With HSE06-D3(BJ)//r2SCAN+rVV10, we obtain for the etch step *SbH2 + *SbH → *Sb + SbH3(g) (SbH3 forming from SbH2 and a neighbouring SbH; once the site has reacted with 3 HCl) on bare (110) surface of GaSb (cell area 1.58 nm²) (remark: not checked against measurements; other bonds change too; the initial surface may have a lower form) a reaction energy to separated products of 2.22 eV, a reaction energy (to the separated products, at the best site found) of 1.29 eV and a reaction energy to the adsorbed final state, before desorption of 1.22 eV.

With RPBE//r2SCAN+rVV10, we obtain for the etch step (*N)2SiF2 + HCl(g) + NH3(g) → (*N)SiClF2 + *NH + NH3(g) (HCl breaking the Si-N back bond, with NH3 as the proton's relay; once the site has reacted with 1 HF; the site also has a dative bond to *NH2) on (0001) face of beta-Si₃N₄ carrying 6.0 NH₂ and 6.0 NH groups per square nanometer (cell area 1.50 nm²) (remark: not checked against measurements; other bonds change too) a reaction energy from separated reactants to separated products of -0.59 eV, a net energy change from separated reactants to separated products at the best site located of -0.93 eV and a ΔE (separated reactants → adsorbed products) of 0.04 eV.

With RPBE//rev-vdW-DF2, we obtain for IrF* → Ir* + F* on Ir(100) (remark: this method puts whole depositions too far uphill) an energy of reaction with all species adsorbed separately of 1.21 eV.

With r2SCAN+rVV10//rev-vdW-DF2, we obtain for SiI₃N(CH₃)₂* → N(CH₃)₂* + SiI₃* on hex. MoSi₂(101̄1) (Si-term.) (remark: not checked against measurements; the surface itself rearranges; an adsorbate has partly split) an energy of reaction with all species adsorbed separately of -1.39 eV.

Calculations on the etch step PF3(g) → F (on 3 Sr and 1 Ti) + PF2 (on 1 O and 2 Sr), with the surface's Ti-O, Sr-O and Sr-O parted (PF3 breaking its P-F bond) on SrO termination of the clean tetragonal SrTiO₃(001) surface (1.21 nm² supercell) with ωB97M-V//r2SCAN+rVV10 (remark: not checked against measurements) yield a reaction energy referenced to the separated reactants of -3.09 eV.

With r2SCAN+rVV10, we obtain for the reaction O-Si(OEt)3* + OH → O-Si(OEt)2(OCHMe)* + H2O (hydrogen abstraction by a radical; following O-H* + Si(OEt)4 → O-Si(OEt)3* + EtOH; the grafted Si is bonded to one O of the surface) on hydroxylated α-cristobalite SiO₂(101) (single silanols, 4.9 OH/nm²) (cell area 1.63 nm²) (remark: not checked against measurements) a reaction energy from separated reactants to separated products of -0.95 eV, an energy of the adsorbed products relative to the separated reactants, prior to desorption of -1.66 eV and an energy change on desorption of the product molecule (adsorbed → gas) of 0.71 eV.

Calculations on the reaction RhCl(CO)2* + O* → RhCl(CO)* + CO2* on Rh(100) with r2SCAN+rVV10//rev-vdW-DF2 (remark: this method puts whole depositions too far uphill) yield an energy of reaction with all species adsorbed separately of 0.30 eV.

With r2SCAN+rVV10, we obtain for the reaction BH2* → BH* + H* (decomposition of an adsorbed fragment; the group's H moves to a surface Ge atom that is three or more bonds from its site, and its B atom bonds to a surface Ge atom that is two bonds from its site) at the two atoms of one dimer (Ge-BH2 and Ge-H) on otherwise bare Ge(001)-(2×1) strained −1.5% in plane (2.48 nm² supercell) (remark: not checked against measurements; the surface rearranged as it relaxed) a reaction energy for forming the product at the most favourable site found of -0.05 eV.

With RPBE//r2SCAN+rVV10, we obtain for the etch step (*Si)SiH3 + *Ge-H → *Si-*Ge + SiH4(g) (SiH4 leaving, with a neighbour's H; once the site has reacted with 2 H2) on Si₀.₅Ge₀.₅(100)-2×1 with one H saturating the dangling bond of each dimer atom (on the Si atom starting with three Si–H bonds (1.48, 1.49, 1.49 Å) and one Si–Si bond (2.35 Å), rupture of the 2.35 Å bond, 1.22 nm² per cell) (remark: not checked against measurements; may include the relief of strain in an etched pit; one random arrangement of the alloy) a reaction energy to the adsorbed final state, before desorption of 1.48 eV.

Calculations on the reaction Ge-Se + H2O → Ge-OH + H-Se of one molecule with one Ge-Se bond in GeSe₂ (amorphous) (averaged over 3 representative bonds) with rev-vdW-DF2 on r2SCAN+rVV10 geometries (remark: the same calculation in r2SCAN+rVV10 missed its lab check on reaction energies; a learned potential made the glass) yield an overall reaction energy from the free gas molecule and guest-free glass to the product (negative if downhill) of 0.41 eV.

With RPBE//rev-vdW-DF2, we obtain for AlH₂(CH₂CHCH₂)(a) → AlH(CH₂CHCH₂)(a) + H(a) on the Al-terminated (101̄1) face of Ni₂Al₃ (remark: this method puts whole depositions too far uphill) an energy of reaction with all species adsorbed separately of -0.34 eV.

Calculations on the reaction Ru(PF3)5* → Ru(PF3)4* + PF3* on Ru(0001) precovered with 2.5 I per nm² (1.59 nm² cell) with optB88-vdW//rev-vdW-DF2 (remark: this method puts whole depositions too far uphill; an adsorbed state may be short-lived; the layer rearranges into a lower form than its reference; the layer has a lower arrangement that the search missed; the search may have missed a lower arrangement of the layer) yield an energy of reaction with all species adsorbed separately of -2.75 eV.

Calculations on the surface reaction Ni(tmeda)(CH₃)Cl(a) + H(a) → Ni(tmeda)Cl(a) + CH₄(a) on a Ni(111) slab (tmeda: tetramethylethylenediamine) with rev-vdW-DF2 (remark: this method puts whole depositions too far uphill) yield an energy of reaction with all species adsorbed separately of -0.78 eV.

With r2SCAN+rVV10//rev-vdW-DF2, we obtain for the conversion of adsorbed MoO₂(CH₃)I and adsorbed hydrogen into adsorbed MoO₂I and adsorbed CH₄ on Mo(111) (remark: this method puts whole depositions too far uphill; a pose with a barely broken bond is lower) an energy of reaction with all species adsorbed separately of 0.15 eV.

Calculations on the reaction SiCl* + H* → HCl* + Si* on Ni-terminated δ-Ni2Si(100) (axes b < a < c) precovered with 15.3 Si per nm² (supercell area of 1.05 nm²) with RPBE//rev-vdW-DF2 (remark: not checked against measurements; the surface itself rearranges) yield an energy of reaction with all species adsorbed separately of 1.17 eV.

Calculations on the reaction Hf(N(CH3)2)4* + H* → Hf(N(CH3)2)3* + HN(CH3)2* on Si-terminated HfSi(210) (axes b < c < a) with rev-vdW-DF2 (remark: this method puts whole depositions too far uphill) yield an energy of reaction with all species adsorbed separately of -0.87 eV.

Calculations on surface decomposition of Co(CH₂CHCH₂)* to Co* + CH₂CHCH₂* on the mixed Co/Si termination of CoSi₂(110) with r2SCAN+rVV10//rev-vdW-DF2 (remark: this method puts whole depositions too far uphill) yield an energy of reaction with all species adsorbed separately of -0.55 eV.

With r2SCAN+rVV10//rev-vdW-DF2, we obtain for the surface reaction CCHCHCHCCHCHC_ads → CHCHCCHCHCHC_ads + C_ads over Pt(111) (remark: not checked against measurements) an energy of reaction with all species adsorbed separately of -0.45 eV.

Calculations on the reaction Ta((CH3)3CN)(N(CH3)2)3(NH3)* → Ta((CH3)3CN)(HN(CH3)2)(N(CH3)2)2(NH2)* on N-terminated ε-TaN(10-11) with rev-vdW-DF2 (remark: this method puts whole depositions too far uphill; a pose with a barely broken bond is lower) yield an energy of reaction with all species adsorbed separately of -0.65 eV.

Calculations on the reaction SiH2Cl2(g) → SiH2Cl* + Cl* (dissociative adsorption; SiH2Cl goes to the N atom and Cl to the Al atom) at two bonded surface atoms (bare Al and bare N) on pristine AlN(101̄0) (cell area 1.23 nm²) with r2SCAN+rVV10 (remark: not checked against measurements; the path is probably at a poor site) yield a reaction energy ΔE_r with respect to the isolated reactants of -3.59 eV.

Calculations on the reaction Al(C2H5)F2* → Al(C2H5)F* + F* on Al-terminated D023-ZrAl3(110) with optB88-vdW//rev-vdW-DF2 (remark: this method puts whole depositions too far uphill) yield an energy of reaction with all species adsorbed separately of 0.28 eV.

With PBE0-D3(BJ) on r2SCAN+rVV10 geometries, we obtain for the reaction As-Se + HF → As-F + H-Se of one molecule with one As-Se bond in As₂Se₃ (amorphous) (one representative site, d(As–Se) = 2.4 Å, ∠As–Se–As = 100°, attacked As bound to 3 Se, leaving Se to 2 As) (remark: the same calculation in r2SCAN+rVV10 missed its lab check on reaction energies; a learned potential made the glass) an overall reaction energy from the free gas molecule and guest-free glass to the product (negative if downhill) of 0.52 eV.

Calculations on the etch step (*Si)SiI3 + I(g) → *Si• + SiI4(g) (I• breaking the last Si-Si back bond; once the site has reacted with 2 HI) on Si(111), with one H on each top Si atom (1.15 nm² cell) with rev-vdW-DF2//r2SCAN+rVV10 (remark: not checked against measurements; its electronic state is in doubt; other bonds change too; the path was followed in a higher electronic state; without the halogen atom's spin-orbit coupling) yield a ΔE_rxn (separated reactants → adsorbed products, before desorption) of -1.90 eV.

Calculations on the reaction SiI2OC(CH3)(CHC(CH3)(O))* → SiIOC(CH3)(CHC(CH3)(O))* + I* on Sc/Si-terminated ScSi(010) (axes c < a < b) with optB88-vdW//rev-vdW-DF2 (remark: not checked against measurements) yield an energy of reaction with all species adsorbed separately of -1.09 eV.